First-principles data

Task: estimate the r2SCAN result for Tm2S3 (space group P-62m, #189) (remark: 4f moments left out).
Answer: net moment 0.00 μB per atom

Q: What does r²SCAN+rVV10 give for Rb3S2F (space group R-3c)?
A: The density is 3.31 g/cm³, the energy above competing phases is 13 meV/atom and the cohesive energy is 3.28 eV/atom.

Task: estimate the HSE06 fit to orders result for MoSbO4 (space group I41md, #109) (transition: Néel).
Answer: Curie-Weiss temperature by the fit to orders in HSE06 -329 K

Task: estimate the r2SCAN result for Os3U2Si (space group P63/mmc, #194).
Answer: energy of formation -0.42 eV per atom

Task: estimate the r2SCAN result for the (100) surface of YFeSiO5 (space group C2/c).
Answer: surface energy 0.57 J/m²

Task: estimate the r2SCAN result for Sn5Ru9ReTa3Lu2(118) (space group I-4m2, #119).
Answer: surface energy 2.25 J/m²

Task: estimate the r2SCAN result for the (101) surface of Mn2FeRu (space group P4/mmm).
Answer: surface energy 2.29 J/m²

Q: What does r2SCAN give for Sn4CuRu7Fe4 (space group P-43m, #215)?
A: The net moment is 1.09 μB per atom.

Task: estimate the r2SCAN result for Li2AcV2O6 (space group P4/mmm).
Answer: lead of the lowest order, collinear or not, over parallel spins 36 meV per magnetic atom

Task: estimate the r²SCAN+rVV10 result for MoRuIn2Se6 (space group P1, #1) (treated as non-magnetic).
Answer: density 6.13 g/cm³ and cohesive energy 4.01 eV/atom

As measured, MnS2 (cubic, Pa-3) has a density of 3.462 g/cm³.
Q: What does r²SCAN+rVV10 give for MnS2 (space group Pnnm, #58) (treated as non-magnetic)?
A: The density is 4.85 g/cm³, the cohesive energy is 3.71 eV/atom and the states at Fermi level is 1.278 per eV per atom.

Q: What does r2SCAN give for AlVNbTi (space group F-43m, #216)?
A: The volume is 16.2 Å³ per atom.

Task: estimate the r²SCAN+U result for W2Fe3CsO11 (space group P321, #150).
Answer: volume 16.4 Å³ per atom

Task: estimate the r²SCAN, at 300 K with vibrations result for OsIr2O6 (space group P42/mnm, #136).
Answer: volume at 300 K with vibrations by r2SCAN 10.70 Å³ per atom

Q: What does r²SCAN+U+rVV10 give for VSnGa2O4 (space group C2/m, #12)?
A: The volume is 12.3 Å³ per atom.

Q: What does r2SCAN give for Zn3Mn (space group P63/mmc, #194)?
A: The density is 7.46 g/cm³, the energy above competing phases is -17 meV/atom, the cohesive energy is 2.01 eV/atom and the states at Fermi level is 0.39 per eV per atom.

Q: What does r2SCAN give for Ti2ZnBaN4 (space group P6322, #182)?
A: The net moment is 0.00 μB per atom.

Task: estimate the r2SCAN result for NiCrSi (space group Cmcm, #63).
Answer: energy of formation -0.42 eV per atom

Task: estimate the r²SCAN+U result for Zn2CoF6 (space group R-3m) (remark: the magnetic order is undecided).
Answer: largest atomic moment 2.65 μB, magnetisation 0.32 T and lead of parallel spins over the best other order 0.0 meV per magnetic atom

Q: What does r2SCAN give for WAlLu2N5 (space group P21/c, #14) (treated as non-magnetic)?
A: The calculated band gap is 3.10 eV.

Task: estimate the r2SCAN result for W2Tl2O7(001) (space group P-1, #2).
Answer: surface energy 0.19 J/m²

Q: What does r²SCAN+rVV10 give for VTi2SiP5 (space group P3m1, #156)?
A: The volume is 16.6 Å³ per atom.

Q: What does r2SCAN give for Ga7Ta (space group P4/mmm, #123) (treated as non-magnetic)?
A: The volume is 18.6 Å³ per atom.

Q: What does r²SCAN+U give for NiLu2O5 (space group P21/c, #14)?
A: The net moment is 0.00 μB per atom.

Task: estimate the r2SCAN result for Sr3Ta3Ni4 (space group Pbcm) (remark: the magnetic order is undecided).
Answer: net moment 0.03 μB per atom

Q: What does r²SCAN+U give for Fe2KOF5(201) (space group P4/mmm, #123)?
A: The surface energy is 0.61 J/m².

Q: What does HSE06 give for MgSrTe2 (space group P-3m1, #164)?
A: The calculated least direct gap is 2.93 eV.

Task: estimate the band alignment (HSE06, as a correction to r²SCAN+rVV10) result for Ag2SiO3(011) (space group P212121, #19) (against: water) (remark: about 0.8 eV less on a face of like energy).
Answer: margin for making oxygen at pH 7 by HSE06 0.73 eV

Task: estimate the r²SCAN+rVV10 result for TiNiYS5 (space group C2/m, #12).
Answer: net moment 0.01 μB per atom

Task: estimate the r2SCAN result for MoLiN2 (space group P63/mmc, #194).
Answer: bulk modulus 171 GPa

Task: estimate the r2SCAN result for CuPtTa (space group Imm2, #44).
Answer: energy of formation -0.44 eV per atom

Q: What does r2SCAN give for LiK7Si8 (space group Pa-3, #205)?
A: The net moment is 0.00 μB per atom.